TiPSe (No. 71); AM05 (remark: doubtful: it includes the strain energy of another functional's geometry); formation energy from the elements -1.04 eV atom⁻¹